Computed values

Within HSE06 on r²SCAN geometries, Pmc21 MgZnO2 doped with 2.6×10^21 cm^-3 W on Mg sites (12.5% substitution) (periodically doped ordered alloy, neutral impurities, r2SCAN cell parameters from before doping, excluding SOC) (remark: not checked against measurements; the host is distorted throughout the cell) is found to have a mean energy of the majority-spin W d level in the conduction band (above the valence band edge) of 6.11 eV, a bottom of the majority-spin W d level in the conduction band (above the valence band edge) of 5.63 eV, a top of the majority-spin W d level in the conduction band (above the valence band edge) of 6.97 eV, a filling of the majority-spin W d level in the conduction band of 0.0 % and a share on W of the majority-spin W d level in the conduction band of 49 %. Within TASK on r²SCAN geometries, rutile GeO2 (P42/mnm) containing 1.5×10²¹ cm⁻³ substitutional W on Ge sites (4.17% site fraction) (neutral-dopant supercell, cell held at the pristine r2SCAN lattice, point symmetry mmm at the site, spin-orbit coupling omitted) (remark: not checked against measurements; another form is close in energy, and other methods may prefer it) is found to have a mean energy of the majority-spin W d level in the conduction band (above the valence band edge) of 3.92 eV, a bottom of the majority-spin W d level in the conduction band (above the valence band edge) of 3.88 eV, a top of the majority-spin W d level in the conduction band (above the valence band edge) of 3.95 eV, a filling of the majority-spin W d level in the conduction band of 0.0 % and a share on W of the majority-spin W d level in the conduction band of 75 %.